Computed values

formula  case  theory  remark  hop length d over the migration barrier [Å]  greatest start-to-end displacement of an atom of the glass matrix in the activated hop [Å]  ETS − E(shallower site) for that single hop at coarser settings [eV]  saddle-point energy of that single hop relative to its lower-energy endpoint (lower-precision settings) [eV]
low-k organosilicate glass (SiCOH) with a 1:1 CH3:Si ratio (Si22C22O33H66 supercell)  one H2 molecule, at one supercell's bottleneck, with a closest H–H contact of 2.34 Å and its centre 2.02 Å from the nearest atom of the empty host  r2SCAN+rVV10  the glass is a bond-switching model  3.2  0.6  0.00  0.18
glassy SiO2  one Kr atom, one amorphous cell, at its Si7O7 ring bottleneck, nearest atom 2.19 Å from the center in the gas-free matrix, minimum penetrant–matrix distance Kr–O 2.63 Å  r2SCAN+rVV10  a learned potential made the glass  4.2  0.2  1.20  1.88
non-crystalline silicon oxycarbide containing 9 atom % C but no H (simulation cell Si42C10O64)  one N2 molecule, bottleneck of one cell, ring = 12 Si + 1 C + 11 O, d(bottleneck center–nearest atom) = 2.82 Å in the unperturbed host, guest–host d_min = 2.90 Å for N···O  r2SCAN+rVV10  the glass is a bond-switching model; for the intact gas, which may also react with the glass; the top is approximate, as no saddle converged  6.7  0.0  0.15  0.18
glassy TiSi2O6  one H2 molecule, bottleneck of one cell, ring = 2 Ti + 4 Si + 6 O, d(bottleneck center–nearest atom) = 1.94 Å in the unperturbed host, guest–host d_min = 2.26 Å for H···O  r2SCAN+rVV10  a learned potential made the glass  3.7  0.1  0.24  0.25
hydrogen-containing amorphous carbon (36 at.% H, cell formula C96H54)  one CO molecule, site: one cell's bottleneck, ring: 17 C, center to nearest atom of undisturbed glass: 1.63 Å, shortest contact: O–H 2.03 Å  r2SCAN+rVV10  the glass is a bond-switching model; for the intact gas, which may also react with the glass  5.1  0.3  0.91  1.23
amorphous SiBCN with 8% H (modelled as Si28B24N54C8H10)  one He atom, at one cell's bottleneck, in a ring of 3 Si, 4 B, 1 C and 6 N atoms, centred 1.46 Å from the nearest atom of the undisturbed glass, closest contact He to H 1.74 Å  r2SCAN+rVV10  the glass is a bond-switching model  9.9  0.0  0.50  0.50
SiOCN (amorphous, 11 at% H, model formula Si40O40N18C10H14)  one HF molecule, bottleneck geometry for a single cell: centre to nearest atom of the empty glass 2.74 Å, shortest guest–glass separation H···O 2.33 Å  r2SCAN+rVV10  the glass is a bond-switching model; for the intact gas, which may also react with the glass  2.3  0.1  0.27  0.33
a-BN with sp² hybridization  one H2 molecule, one amorphous cell, at its B7N7 ring bottleneck, nearest atom 1.66 Å from the center in the gas-free matrix, minimum penetrant–matrix distance H–N 1.98 Å  r2SCAN+rVV10  the glass is a bond-switching model; bonds of the glass change; for the intact gas, which may also react with the glass  5.2  0.1  0.76  1.47